Relaxed structures from a DFT study of interstitial Li at the Si core of the basal 30° Shockley partial in SiC (P63mc)

They can include metastable forms and reference structures, such as a clean host or a free molecule. Learned potentials proposed many of the starting structures, and made any amorphous part.

The defect in the perfect supercell (C448LiSi448), relaxed in r2SCAN:
897
Lattice="18.6574 -20.1532 -1.5388 18.6574 20.1532 1.5388 0 0 12.3107" pbc="T T T"
Si 3.51 -2.577 -0.073
Si 17.764 -17.632 0.001
C 17.767 -15.739 -0.001
Si 15.989 -15.115 -0.001
Si 21.32 -15.111 -0.002
C 15.991 -13.227 0
C 21.322 -13.226 0
Si 14.214 -12.596 0
Si 19.545 -12.594 0
Si 24.877 -12.593 0
C 14.216 -10.702 0.001
C 19.546 -10.701 0.001
C 24.877 -10.7 0.001
Si 10.663 -10.081 0
Si 15.992 -10.077 0.001
Si 21.323 -10.076 0.001
Si 26.654 -10.076 0.001
C 10.663 -8.192 -0.001
C 15.993 -8.189 0
C 21.323 -8.188 0
C 26.653 -8.189 0
Si 7.109 -7.563 -0.002
Si 12.441 -7.56 -0.001
Si 17.77 -7.558 0
Si 23.1 -7.557 0
Si 28.43 -7.558 0
C 7.107 -5.664 -0.003
C 12.441 -5.665 -0.003
C 17.769 -5.663 -0.001
C 23.099 -5.663 -0.001
C 28.429 -5.663 -0.001
Si 5.329 -5.049 -0.002
Si 10.667 -5.044 -0.004
Si 15.993 -5.04 -0.002
Si 21.323 -5.039 -0.001
Si 26.652 -5.039 -0.001
Si 31.981 -5.04 -0.001
C 10.671 -3.153 -0.004
C 15.994 -3.151 -0.001
C 21.323 -3.151 0
C 26.652 -3.151 0
C 31.982 -3.151 0.001
C 5.327 -3.143 0.005
Si 8.905 -2.521 -0.011
Si 14.219 -2.52 -0.001
Si 19.547 -2.52 0
Si 24.876 -2.52 0
Si 30.204 -2.52 0.001
C 3.554 -0.631 0.002
C 8.887 -0.627 0.002
C 14.218 -0.626 0.001
C 19.547 -0.625 0.001
C 24.877 -0.625 0.001
C 30.206 -0.625 0.002
C 35.534 -0.625 0.002
Si 10.669 0.001 0.001
Si 15.995 -0.001 0
Si 21.324 -0.001 0.001
Si 26.653 -0.001 0.001
Si 31.982 -0.001 0.002
C 18.655 -18.264 1.541
Si 20.426 -17.624 1.545
C 15.102 -15.74 1.538
C 20.432 -15.736 1.538
Si 18.653 -15.112 1.538
C 13.326 -13.228 1.539
C 18.656 -13.226 1.539
C 23.988 -13.226 1.538
Si 16.879 -12.595 1.539
Si 22.211 -12.593 1.539
C 11.551 -10.703 1.54
C 16.881 -10.701 1.54
C 22.212 -10.7 1.54
Si 13.328 -10.079 1.54
Si 18.658 -10.076 1.54
Si 23.988 -10.076 1.54
C 7.998 -8.19 1.538
C 13.328 -8.19 1.538
C 18.658 -8.189 1.539
C 23.988 -8.188 1.539
C 29.318 -8.189 1.539
Si 9.778 -7.566 1.538
Si 15.105 -7.559 1.538
Si 20.434 -7.557 1.539
Si 25.765 -7.557 1.539
C 9.781 -5.671 1.536
C 15.104 -5.664 1.537
C 20.434 -5.663 1.538
C 25.764 -5.663 1.538
C 31.094 -5.664 1.538
Si 8.01 -5.063 1.536
Si 13.329 -5.041 1.537
Si 18.658 -5.039 1.538
Si 23.987 -5.039 1.538
Si 29.317 -5.04 1.538
C 8.042 -3.172 1.538
C 13.33 -3.152 1.538
C 18.658 -3.151 1.538
C 23.988 -3.151 1.539
C 29.317 -3.151 1.539
Si 6.309 -2.577 1.539
Si 11.558 -2.52 1.538
Si 16.883 -2.52 1.538
Si 22.211 -2.52 1.539
Si 27.54 -2.52 1.539
Si 32.868 -2.52 1.54
Li 4.445 -1.405 1.543
C 0.871 -0.623 1.542
C 6.224 -0.632 1.542
C 11.553 -0.626 1.54
C 16.882 -0.625 1.54
C 22.212 -0.625 1.54
C 27.542 -0.625 1.54
C 32.871 -0.625 1.541
Si 2.608 0.04 1.542
Si 8.009 0.003 1.541
Si 13.332 -0.001 1.54
Si 18.659 -0.001 1.539
Si 23.988 -0.001 1.54
Si 29.317 -0.001 1.541
Si 34.645 0 1.541
C 2.66 1.903 1.54
C 7.996 1.888 1.539
C 13.328 1.887 1.538
C 18.658 1.887 1.539
C 23.988 1.887 1.539
C 29.318 1.887 1.54
C 34.648 1.888 1.54
Si 4.442 2.527 1.539
Si 9.778 2.521 1.538
Si 15.106 2.518 1.538
Si 20.435 2.518 1.539
Si 25.764 2.518 1.539
Si 31.094 2.518 1.54
C 4.441 4.415 1.536
C 9.772 4.414 1.536
C 15.103 4.413 1.537
C 20.434 4.412 1.538
C 25.764 4.413 1.538
C 31.094 4.413 1.538
Si 7.998 5.043 1.537
Si 13.327 5.037 1.537
Si 18.657 5.036 1.538
Si 23.987 5.036 1.538
Si 29.317 5.036 1.538
C 7.996 6.928 1.538
C 13.327 6.926 1.538
C 18.657 6.925 1.539
C 23.988 6.925 1.539
C 29.318 6.925 1.539
Si 11.55 7.558 1.539
Si 16.88 7.556 1.539
Si 22.211 7.555 1.539
Si 27.542 7.555 1.539
C 11.55 9.452 1.54
C 16.881 9.451 1.54
C 22.212 9.45 1.54
C 27.543 9.451 1.54
Si 13.327 10.075 1.54
Si 18.657 10.072 1.54
Si 23.989 10.072 1.54
C 13.326 11.964 1.539
C 18.656 11.963 1.539
C 23.988 11.963 1.539
Si 15.102 12.594 1.539
Si 20.432 12.589 1.539
C 15.101 14.489 1.538
C 20.431 14.489 1.536
Si 18.651 15.11 1.537
C 18.655 17.002 1.539
Si 16.873 17.633 1.54
Si 17.764 -17.632 3.08
C 17.767 -15.739 3.077
Si 15.989 -15.115 3.077
Si 21.32 -15.11 3.077
C 15.991 -13.227 3.078
C 21.322 -13.225 3.078
Si 14.214 -12.596 3.078
Si 19.545 -12.594 3.078
Si 24.877 -12.593 3.078
C 14.216 -10.702 3.079
C 19.546 -10.701 3.079
C 24.877 -10.701 3.079
Si 10.663 -10.081 3.079
Si 15.993 -10.078 3.079
Si 21.323 -10.076 3.079
Si 26.654 -10.076 3.079
C 10.663 -8.192 3.078
C 15.993 -8.189 3.078
C 21.323 -8.188 3.078
C 26.653 -8.188 3.078
Si 7.109 -7.563 3.078
Si 12.441 -7.56 3.077
Si 17.77 -7.558 3.077
Si 23.1 -7.557 3.078
Si 28.43 -7.558 3.078
C 7.107 -5.664 3.074
C 12.441 -5.665 3.076
C 17.769 -5.663 3.076
C 23.099 -5.663 3.077
C 28.429 -5.663 3.077
Si 5.329 -5.049 3.075
Si 10.667 -5.044 3.077
Si 15.993 -5.04 3.076
Si 21.323 -5.039 3.077
Si 26.652 -5.039 3.077
Si 31.981 -5.04 3.077
C 10.671 -3.153 3.079
C 15.994 -3.151 3.077
C 21.323 -3.151 3.077
C 26.652 -3.151 3.078
C 31.982 -3.151 3.078
C 5.327 -3.143 3.071
Si 8.905 -2.521 3.088
Si 14.219 -2.52 3.077
Si 19.547 -2.52 3.077
Si 24.876 -2.52 3.078
Si 30.204 -2.52 3.078
C 3.554 -0.632 3.084
C 8.887 -0.627 3.08
C 14.218 -0.626 3.079
C 19.547 -0.625 3.078
C 24.877 -0.625 3.079
C 30.206 -0.625 3.08
C 35.534 -0.625 3.082
Si 5.361 0.04 3.13
Si 10.669 0.001 3.079
Si 15.995 -0.001 3.078
Si 21.324 -0.001 3.078
Si 26.653 -0.001 3.079
Si 31.982 -0.001 3.08
Si 37.302 0.003 3.087
C 5.333 1.903 3.082
C 10.663 1.888 3.077
C 15.993 1.887 3.077
C 21.323 1.887 3.078
C 26.653 1.887 3.078
C 31.983 1.887 3.079
Si 7.117 2.529 3.079
Si 12.442 2.519 3.077
Si 17.77 2.518 3.077
Si 23.1 2.518 3.078
Si 28.429 2.518 3.078
Si 33.758 2.519 3.079
C 7.108 4.418 3.075
C 12.438 4.413 3.076
C 17.768 4.413 3.076
C 23.099 4.413 3.077
C 28.429 4.413 3.077
Si 5.33 5.042 3.076
Si 10.662 5.039 3.076
Si 15.992 5.037 3.076
Si 21.322 5.036 3.077
Si 26.652 5.036 3.077
Si 31.982 5.037 3.077
C 10.661 6.926 3.077
C 15.992 6.925 3.077
C 21.323 6.925 3.078
C 26.653 6.925 3.078
Si 8.886 7.559 3.078
Si 14.215 7.557 3.078
Si 19.546 7.555 3.078
Si 24.877 7.555 3.078
Si 30.207 7.556 3.078
C 8.885 9.452 3.079
C 14.216 9.451 3.079
C 19.546 9.45 3.079
C 24.877 9.451 3.079
Si 10.662 10.076 3.079
Si 15.992 10.074 3.079
Si 21.323 10.071 3.079
Si 26.655 10.072 3.079
C 15.991 11.963 3.078
C 21.322 11.963 3.078
Si 12.437 12.595 3.078
Si 17.767 12.592 3.078
Si 23.099 12.589 3.077
C 17.766 14.489 3.076
C 23.097 14.488 3.075
Si 15.988 15.112 3.077
Si 21.32 15.104 3.075
C 15.99 17.002 3.079
C 21.328 17.01 3.078
Si 19.536 17.635 3.079
Si 3.509 -2.577 3.153
Si 18.653 -20.152 4.622
C 18.656 -18.265 4.618
Si 20.431 -17.632 4.619
C 15.102 -15.74 4.616
C 20.433 -15.739 4.614
Si 18.655 -15.114 4.616
C 13.326 -13.228 4.617
C 18.657 -13.227 4.617
C 23.988 -13.225 4.616
Si 16.879 -12.595 4.617
Si 22.211 -12.593 4.617
C 11.551 -10.703 4.618
C 16.881 -10.702 4.618
C 22.212 -10.7 4.618
Si 13.328 -10.079 4.617
Si 18.658 -10.076 4.617
Si 23.989 -10.076 4.617
C 7.997 -8.19 4.616
C 13.328 -8.19 4.617
C 18.658 -8.189 4.617
C 23.988 -8.188 4.617
C 29.318 -8.189 4.617
Si 9.775 -7.561 4.616
Si 15.105 -7.559 4.616
Si 20.434 -7.557 4.616
Si 25.765 -7.557 4.617
C 9.773 -5.664 4.614
C 15.104 -5.664 4.615
C 20.434 -5.663 4.615
C 25.764 -5.663 4.616
C 31.093 -5.664 4.615
Si 7.998 -5.043 4.616
Si 13.329 -5.041 4.615
Si 18.658 -5.039 4.615
Si 23.987 -5.039 4.616
Si 29.316 -5.039 4.616
C 7.998 -3.151 4.615
C 13.331 -3.152 4.616
C 18.658 -3.151 4.616
C 23.988 -3.151 4.617
C 29.317 -3.151 4.617
Si 6.225 -2.518 4.622
Si 11.558 -2.52 4.618
Si 16.883 -2.52 4.616
Si 22.211 -2.52 4.616
Si 27.54 -2.52 4.617
Si 32.868 -2.52 4.618
C 0.889 -0.627 4.62
C 6.231 -0.623 4.635
C 11.553 -0.626 4.618
C 16.882 -0.625 4.617
C 22.212 -0.625 4.617
C 27.541 -0.625 4.618
C 32.871 -0.625 4.619
Si 2.66 0.004 4.627
Si 8.011 0.003 4.625
Si 13.331 -0.001 4.617
Si 18.659 -0.001 4.617
Si 23.988 -0.001 4.617
Si 29.317 -0.001 4.618
Si 34.644 0 4.621
C 2.666 1.888 4.616
C 7.999 1.889 4.617
C 13.328 1.887 4.616
C 18.658 1.887 4.616
C 23.988 1.887 4.617
C 29.318 1.887 4.617
C 34.647 1.888 4.618
Si 4.439 2.529 4.624
Si 9.778 2.521 4.617
Si 15.106 2.518 4.616
Si 20.435 2.518 4.616
Si 25.764 2.518 4.617
Si 31.094 2.518 4.617
C 4.44 4.418 4.615
C 9.773 4.414 4.614
C 15.103 4.413 4.615
C 20.434 4.412 4.615
C 25.764 4.413 4.616
C 31.094 4.413 4.616
Si 7.998 5.041 4.616
Si 13.327 5.037 4.615
Si 18.657 5.036 4.615
Si 23.987 5.036 4.616
Si 29.317 5.036 4.616
C 7.996 6.928 4.616
C 13.327 6.926 4.616
C 18.657 6.925 4.616
C 23.988 6.925 4.616
C 29.318 6.925 4.617
Si 11.55 7.558 4.616
Si 16.88 7.555 4.616
Si 22.211 7.555 4.617
Si 27.542 7.555 4.617
C 11.55 9.452 4.618
C 16.881 9.451 4.618
C 22.212 9.45 4.618
C 27.543 9.451 4.618
Si 13.327 10.075 4.618
Si 18.657 10.072 4.618
Si 23.989 10.072 4.618
C 13.326 11.964 4.617
C 18.656 11.963 4.617
C 23.988 11.963 4.616
Si 15.102 12.594 4.617
Si 20.432 12.589 4.616
C 15.101 14.489 4.615
C 20.431 14.489 4.614
Si 18.651 15.11 4.615
C 18.655 17.002 4.618
Si 16.873 17.633 4.618
Si 17.765 -17.633 6.156
C 17.767 -15.74 6.154
Si 15.989 -15.115 6.154
Si 21.321 -15.113 6.154
C 15.991 -13.227 6.155
C 21.322 -13.226 6.155
Si 14.214 -12.596 6.156
Si 19.545 -12.594 6.156
Si 24.877 -12.593 6.155
C 14.216 -10.702 6.156
C 19.546 -10.701 6.156
C 24.877 -10.7 6.156
Si 10.662 -10.079 6.156
Si 15.993 -10.078 6.156
Si 21.323 -10.076 6.156
Si 26.654 -10.076 6.156
C 10.662 -8.19 6.155
C 15.993 -8.189 6.155
C 21.323 -8.188 6.155
C 26.653 -8.188 6.156
Si 7.108 -7.561 6.155
Si 12.44 -7.559 6.155
Si 17.77 -7.558 6.155
Si 23.1 -7.557 6.155
Si 28.43 -7.558 6.155
C 7.106 -5.664 6.152
C 12.438 -5.664 6.153
C 17.769 -5.663 6.154
C 23.099 -5.663 6.154
C 28.429 -5.663 6.154
Si 5.33 -5.043 6.154
Si 10.663 -5.041 6.154
Si 15.993 -5.04 6.154
Si 21.323 -5.039 6.154
Si 26.652 -5.039 6.155
Si 31.98 -5.04 6.154
C 5.329 -3.151 6.155
C 10.664 -3.152 6.154
C 15.994 -3.151 6.155
C 21.323 -3.151 6.155
C 26.652 -3.151 6.156
C 31.981 -3.151 6.156
Si 3.554 -2.522 6.171
Si 8.89 -2.52 6.157
Si 14.219 -2.52 6.155
Si 19.547 -2.52 6.155
Si 24.876 -2.52 6.156
Si 30.204 -2.52 6.156
C 3.556 -0.627 6.159
C 8.891 -0.625 6.16
C 14.218 -0.625 6.156
C 19.547 -0.625 6.156
C 24.877 -0.625 6.156
C 30.206 -0.625 6.157
C 35.537 -0.626 6.158
Si 5.333 0.004 6.168
Si 10.669 0 6.158
Si 15.995 -0.001 6.156
Si 21.324 -0.001 6.156
Si 26.653 -0.001 6.157
Si 31.981 -0.001 6.158
C 5.331 1.89 6.157
C 10.664 1.888 6.155
C 15.993 1.887 6.155
C 21.323 1.887 6.155
C 26.653 1.887 6.156
C 31.983 1.888 6.157
Si 7.11 2.522 6.156
Si 12.442 2.519 6.155
Si 17.77 2.518 6.155
Si 23.1 2.518 6.155
Si 28.429 2.518 6.156
Si 33.758 2.519 6.157
C 7.106 4.415 6.153
C 12.438 4.413 6.153
C 17.768 4.413 6.154
C 23.099 4.413 6.154
C 28.429 4.413 6.155
Si 5.331 5.042 6.154
Si 10.662 5.039 6.154
Si 15.992 5.036 6.154
Si 21.322 5.035 6.154
Si 26.652 5.036 6.155
Si 31.982 5.037 6.155
C 10.662 6.926 6.155
C 15.992 6.925 6.155
C 21.322 6.925 6.155
C 26.653 6.925 6.155
Si 8.886 7.559 6.155
Si 14.215 7.556 6.155
Si 19.546 7.555 6.155
Si 24.877 7.555 6.156
Si 30.207 7.556 6.156
C 8.885 9.452 6.157
C 14.215 9.451 6.157
C 19.546 9.45 6.157
C 24.877 9.45 6.157
Si 10.662 10.076 6.156
Si 15.992 10.074 6.157
Si 21.323 10.072 6.157
Si 26.654 10.073 6.157
C 15.991 11.963 6.156
C 21.322 11.963 6.156
Si 12.437 12.595 6.155
Si 17.766 12.592 6.155
Si 23.1 12.589 6.155
C 17.766 14.488 6.154
C 23.097 14.489 6.153
Si 15.987 15.112 6.154
Si 21.313 15.089 6.163
C 15.989 17.001 6.156
C 21.298 16.981 6.192
Si 19.525 17.632 6.165
Si 18.653 -20.152 7.695
C 18.656 -18.265 7.696
Si 20.431 -17.632 7.693
C 15.102 -15.74 7.693
C 20.433 -15.739 7.692
Si 18.655 -15.114 7.693
C 13.326 -13.228 7.694
C 18.657 -13.227 7.694
C 23.988 -13.225 7.694
Si 16.879 -12.595 7.694
Si 22.211 -12.593 7.694
C 11.551 -10.702 7.695
C 16.881 -10.702 7.695
C 22.212 -10.7 7.695
Si 13.328 -10.078 7.695
Si 18.658 -10.076 7.695
Si 23.989 -10.076 7.695
C 7.996 -8.19 7.694
C 13.327 -8.19 7.694
C 18.658 -8.189 7.694
C 23.988 -8.188 7.694
C 29.318 -8.189 7.695
Si 9.774 -7.56 7.693
Si 15.105 -7.559 7.694
Si 20.434 -7.557 7.694
Si 25.765 -7.557 7.694
C 9.772 -5.664 7.692
C 15.104 -5.664 7.692
C 20.434 -5.663 7.693
C 25.764 -5.663 7.693
C 31.093 -5.664 7.693
Si 7.997 -5.042 7.692
Si 13.328 -5.04 7.692
Si 18.658 -5.039 7.693
Si 23.987 -5.039 7.693
Si 29.316 -5.04 7.693
C 7.997 -3.151 7.693
C 13.329 -3.151 7.693
C 18.659 -3.151 7.694
C 23.988 -3.151 7.694
C 29.317 -3.151 7.695
Si 6.223 -2.52 7.694
Si 11.554 -2.52 7.693
Si 16.883 -2.52 7.694
Si 22.211 -2.52 7.694
Si 27.54 -2.52 7.695
Si 32.867 -2.52 7.695
C 0.889 -0.626 7.698
C 6.223 -0.625 7.697
C 11.555 -0.626 7.696
C 16.882 -0.625 7.695
C 22.212 -0.625 7.695
C 27.541 -0.625 7.696
C 32.872 -0.625 7.697
Si 2.662 0.002 7.697
Si 8.002 0.002 7.696
Si 13.332 -0.001 7.695
Si 18.659 -0.001 7.695
Si 23.988 -0.001 7.695
Si 29.317 -0.001 7.696
Si 34.646 0 7.697
C 2.665 1.888 7.695
C 7.998 1.888 7.694
C 13.329 1.887 7.694
C 18.658 1.887 7.694
C 23.988 1.887 7.694
C 29.318 1.887 7.695
C 34.648 1.888 7.696
Si 4.441 2.524 7.694
Si 9.777 2.52 7.693
Si 15.106 2.518 7.693
Si 20.435 2.518 7.694
Si 25.764 2.518 7.694
Si 31.093 2.519 7.695
C 4.441 4.415 7.692
C 9.772 4.414 7.692
C 15.103 4.413 7.692
C 20.434 4.412 7.693
C 25.764 4.413 7.693
C 31.094 4.413 7.693
Si 7.997 5.04 7.692
Si 13.327 5.037 7.692
Si 18.657 5.036 7.693
Si 23.987 5.035 7.693
Si 29.317 5.036 7.694
C 7.996 6.927 7.694
C 13.327 6.926 7.694
C 18.657 6.925 7.694
C 23.988 6.925 7.694
C 29.318 6.925 7.694
Si 11.551 7.558 7.694
Si 16.88 7.555 7.694
Si 22.211 7.554 7.694
Si 27.542 7.555 7.694
C 16.88 9.45 7.695
C 22.212 9.45 7.695
C 11.55 9.452 7.695
C 27.543 9.451 7.695
Si 13.327 10.075 7.695
Si 18.656 10.071 7.696
Si 23.989 10.072 7.695
C 13.326 11.964 7.695
C 18.655 11.96 7.695
C 23.988 11.963 7.694
Si 15.101 12.593 7.694
Si 20.43 12.585 7.696
C 15.1 14.489 7.693
C 20.427 14.48 7.697
Si 18.649 15.108 7.694
C 18.648 16.999 7.699
Si 16.871 17.633 7.697
Si 17.764 -17.632 9.232
C 17.767 -15.739 9.231
Si 15.989 -15.115 9.232
Si 21.32 -15.11 9.23
C 15.991 -13.227 9.233
C 21.322 -13.225 9.233
Si 14.214 -12.596 9.233
Si 19.545 -12.594 9.233
Si 24.877 -12.593 9.233
C 14.216 -10.702 9.234
C 19.546 -10.701 9.234
C 24.877 -10.701 9.234
Si 10.662 -10.079 9.234
Si 15.993 -10.078 9.234
Si 21.323 -10.076 9.234
Si 26.654 -10.076 9.234
C 10.662 -8.19 9.232
C 15.993 -8.189 9.233
C 21.323 -8.188 9.233
C 26.653 -8.188 9.233
Si 7.108 -7.561 9.232
Si 12.44 -7.559 9.232
Si 17.77 -7.558 9.233
Si 23.1 -7.557 9.233
Si 28.43 -7.558 9.233
C 7.106 -5.664 9.23
C 12.438 -5.664 9.231
C 17.769 -5.663 9.231
C 23.099 -5.663 9.232
C 28.429 -5.663 9.232
Si 5.33 -5.044 9.229
Si 10.663 -5.041 9.23
Si 15.993 -5.04 9.231
Si 21.323 -5.039 9.232
Si 26.652 -5.039 9.232
Si 31.98 -5.04 9.232
C 5.329 -3.151 9.233
C 10.664 -3.152 9.232
C 15.994 -3.151 9.232
C 21.323 -3.151 9.233
C 26.652 -3.151 9.233
C 31.981 -3.151 9.234
Si 3.554 -2.522 9.219
Si 8.89 -2.52 9.23
Si 14.219 -2.52 9.232
Si 19.547 -2.52 9.233
Si 24.876 -2.52 9.233
Si 30.204 -2.52 9.234
C 3.556 -0.627 9.237
C 8.891 -0.625 9.233
C 14.218 -0.625 9.234
C 19.547 -0.625 9.234
C 24.877 -0.625 9.234
C 30.206 -0.625 9.235
C 35.537 -0.626 9.236
Si 5.333 0.004 9.226
Si 10.669 0 9.233
Si 15.995 -0.001 9.234
Si 21.324 -0.001 9.234
Si 26.653 -0.001 9.234
Si 31.981 -0.001 9.235
C 5.331 1.89 9.232
C 10.664 1.888 9.232
C 15.993 1.887 9.232
C 21.323 1.887 9.233
C 26.653 1.887 9.234
C 31.983 1.888 9.234
Si 7.11 2.522 9.231
Si 12.442 2.519 9.232
Si 17.77 2.518 9.232
Si 23.1 2.517 9.233
Si 28.429 2.518 9.234
Si 33.758 2.519 9.234
C 7.106 4.415 9.231
C 12.438 4.413 9.231
C 17.769 4.413 9.232
C 23.099 4.412 9.232
C 28.429 4.413 9.232
Si 5.331 5.042 9.23
Si 10.662 5.039 9.231
Si 15.992 5.036 9.232
Si 21.322 5.035 9.232
Si 26.652 5.036 9.232
Si 31.982 5.037 9.232
C 10.662 6.926 9.232
C 15.992 6.925 9.233
C 21.323 6.925 9.233
C 26.653 6.925 9.233
Si 8.886 7.559 9.232
Si 14.215 7.556 9.233
Si 19.546 7.554 9.233
Si 24.876 7.555 9.233
Si 30.207 7.556 9.233
C 19.546 9.449 9.234
C 8.885 9.452 9.234
C 14.215 9.451 9.234
C 24.877 9.45 9.234
Si 10.662 10.076 9.234
Si 15.991 10.073 9.234
Si 21.323 10.07 9.234
Si 26.654 10.073 9.234
C 15.99 11.962 9.233
C 21.323 11.959 9.233
Si 12.437 12.595 9.233
Si 17.765 12.591 9.233
Si 23.099 12.59 9.232
C 17.763 14.486 9.231
C 23.097 14.488 9.23
Si 15.986 15.112 9.232
Si 21.319 15.106 9.231
C 15.986 17.001 9.234
C 21.317 16.998 9.234
Si 19.539 17.633 9.234
C 18.655 -18.264 10.772
Si 20.426 -17.624 10.766
C 15.102 -15.74 10.771
C 20.432 -15.736 10.769
Si 18.653 -15.112 10.77
C 13.326 -13.228 10.772
C 18.656 -13.226 10.772
C 23.988 -13.226 10.772
Si 16.879 -12.595 10.772
Si 22.211 -12.593 10.772
C 11.551 -10.703 10.772
C 16.881 -10.701 10.773
C 22.212 -10.7 10.773
Si 13.328 -10.079 10.772
Si 18.658 -10.076 10.773
Si 23.989 -10.076 10.773
C 7.997 -8.19 10.771
C 13.328 -8.19 10.771
C 18.658 -8.189 10.772
C 23.988 -8.188 10.772
C 29.318 -8.189 10.772
Si 9.775 -7.561 10.771
Si 15.105 -7.559 10.771
Si 20.434 -7.557 10.772
Si 25.765 -7.557 10.772
C 9.773 -5.664 10.769
C 15.104 -5.664 10.77
C 20.434 -5.663 10.771
C 25.764 -5.663 10.771
C 31.093 -5.664 10.771
Si 7.998 -5.043 10.768
Si 13.329 -5.041 10.769
Si 18.658 -5.039 10.771
Si 23.987 -5.039 10.771
Si 29.316 -5.04 10.771
C 7.998 -3.151 10.771
C 13.331 -3.152 10.77
C 18.658 -3.151 10.771
C 23.988 -3.151 10.772
C 29.317 -3.151 10.773
Si 6.225 -2.518 10.767
Si 11.558 -2.52 10.768
Si 16.883 -2.52 10.771
Si 22.211 -2.52 10.772
Si 27.54 -2.52 10.773
Si 32.868 -2.52 10.773
C 0.889 -0.627 10.776
C 6.231 -0.623 10.76
C 11.553 -0.626 10.773
C 16.882 -0.625 10.773
C 22.212 -0.625 10.773
C 27.541 -0.625 10.773
C 32.871 -0.625 10.774
Si 2.661 0.004 10.768
Si 8.011 0.003 10.768
Si 13.331 -0.001 10.773
Si 18.659 -0.001 10.772
Si 23.988 -0.001 10.773
Si 29.317 -0.001 10.774
Si 34.644 0 10.773
C 2.666 1.888 10.774
C 7.999 1.889 10.771
C 13.328 1.887 10.771
C 18.658 1.887 10.772
C 23.988 1.887 10.772
C 29.318 1.887 10.773
C 34.647 1.888 10.773
Si 4.44 2.529 10.764
Si 9.778 2.521 10.77
Si 15.106 2.518 10.771
Si 20.435 2.518 10.772
Si 25.764 2.518 10.772
Si 31.093 2.518 10.773
C 4.44 4.418 10.768
C 9.773 4.414 10.769
C 15.103 4.413 10.77
C 20.434 4.412 10.771
C 25.764 4.413 10.771
C 31.094 4.413 10.771
Si 7.998 5.041 10.768
Si 13.327 5.037 10.77
Si 18.657 5.036 10.771
Si 23.987 5.035 10.771
Si 29.317 5.036 10.771
C 7.996 6.928 10.771
C 13.327 6.926 10.771
C 18.657 6.925 10.772
C 23.988 6.925 10.772
C 29.318 6.925 10.772
Si 11.55 7.558 10.771
Si 16.88 7.555 10.772
Si 22.211 7.554 10.772
Si 27.542 7.555 10.772
C 16.88 9.45 10.773
C 22.212 9.45 10.774
C 11.55 9.451 10.773
C 27.543 9.451 10.773
Si 13.327 10.075 10.773
Si 18.656 10.071 10.773
Si 23.989 10.072 10.773
C 13.325 11.963 10.772
C 18.655 11.96 10.772
C 23.988 11.963 10.771
Si 15.101 12.593 10.772
Si 20.43 12.585 10.769
C 15.1 14.489 10.771
C 20.427 14.48 10.764
Si 18.649 15.108 10.769
C 18.648 16.999 10.769
Si 16.871 17.633 10.771
Si 5.361 0.04 12.264
Si 37.302 0.003 12.308
C 5.333 1.903 12.307
C 10.663 1.888 12.31
C 15.993 1.887 12.31
C 21.323 1.887 12.311
C 26.653 1.887 12.311
C 31.983 1.887 12.312
Si 7.117 2.529 12.308
Si 12.442 2.519 12.31
Si 17.77 2.518 12.31
Si 23.1 2.518 12.311
Si 28.429 2.518 12.311
Si 33.758 2.519 12.311
C 7.108 4.418 12.308
C 12.438 4.413 12.309
C 17.768 4.412 12.309
C 23.099 4.413 12.31
C 28.429 4.413 12.31
Si 5.331 5.042 12.308
Si 10.662 5.039 12.308
Si 15.992 5.036 12.309
Si 21.322 5.035 12.31
Si 26.652 5.036 12.31
Si 31.982 5.037 12.31
C 10.661 6.926 12.31
C 15.992 6.925 12.31
C 21.323 6.925 12.311
C 26.653 6.925 12.311
Si 8.886 7.559 12.31
Si 14.215 7.557 12.31
Si 19.546 7.555 12.311
Si 24.877 7.555 12.311
Si 30.207 7.556 12.311
C 8.885 9.452 12.312
C 14.215 9.451 12.312
C 19.546 9.45 12.312
C 24.877 9.45 12.312
Si 10.662 10.076 12.312
Si 15.992 10.074 12.312
Si 21.323 10.072 12.312
Si 26.654 10.073 12.311
C 15.991 11.963 12.311
C 21.322 11.963 12.31
Si 12.437 12.595 12.311
Si 17.766 12.592 12.311
Si 23.099 12.589 12.309
C 17.766 14.488 12.309
C 23.097 14.489 12.307
Si 15.987 15.112 12.31
Si 21.313 15.089 12.298
C 15.989 17.001 12.312
C 21.299 16.981 12.275
Si 19.526 17.632 12.304
